DFT results

According to optB88-vdW, Mn₂OS (P6̄m2, No. 187) (at 10 gigapascals) has a theoretical electronic band gap of 0.00 eV.
At the PET-OMat-S (machine-learned potential) level, ordered Ta₀.₅Nb₀.₅P (P6̄m2, No. 187) ((0001)-plane biaxial strain: +0.75%) shows a volume per atom of 16.2 Å³/atom.